Simulation summary

## Pd1 Se1 Te1 in #156
rev-vdW-DF2 results
density of electronic states g(E) within roughly 0.4 eV on either side of the Fermi level: 0.469 states/eV per atom

## As1 In3 N2 in #8
r2SCAN results
density of electronic states g(E) within roughly 0.4 eV on either side of the Fermi level: 0.068 states/eV per atom

## Pb7Ge9 in P3m1
PBEsol results
density of electronic states g(E) within roughly 0.4 eV on either side of the Fermi level: 0.315 states/eV per atom

## Al2 Co3 Fe3 V4 in #139
PBEsol results
density of electronic states g(E) within roughly 0.4 eV on either side of the Fermi level: 1.013 states/eV per atom
spin polarisation of the electronic states near the Fermi level: 29.56 %
shear modulus (VRH average): 92.56 GPa
aggregate Young's modulus Y (VRH): 243.2 GPa
ω_max(Γ) of the simulation cell: 373.6 cm-1
largest on-site spin moment: 1.242 Bohr magnetons

## ordered WS₁.₅Se₀.₅ in #44
HSE06 results
density of electronic states g(E) within roughly 0.4 eV on either side of the Fermi level: 0.215 states/eV per atom

## In1 Lu2 Mg2 Y1 in #156
PBEsol results
density of electronic states g(E) within roughly 0.4 eV on either side of the Fermi level: 0.790 states/eV per atom
shear modulus (VRH average): 30.26 GPa
aggregate Young's modulus Y (VRH): 76.45 GPa
ω_max(Γ) of the simulation cell: 241.1 cm-1
ΔH_mix relative to Mg₂Y₃In (P3̄m1) and Mg₂Lu₃In (P3̄m1): -1.756 meV/atom
Poisson's ratio (Voigt–Reuss–Hill average): 0.263

## Au9 Nb2 V1 in #164
HSE06 results
density of electronic states g(E) within roughly 0.4 eV on either side of the Fermi level: 0.474 states/eV per atom
spin polarisation of the electronic states near the Fermi level: 6.55 %
largest on-site spin moment: 2.768 Bohr magnetons

## Ag5 Zr1 in #123
r²SCAN+rVV10 results
density of electronic states g(E) within roughly 0.4 eV on either side of the Fermi level: 0.484 states/eV per atom